First-principles data

PbTiSr<sub>2</sub>O<sub>6</sub> [P4/mmm] / DFT (LDA) (remark: doubtful: it includes the strain energy of another functional's geometry) / E<sub>form</sub>: -2.76 eV/atom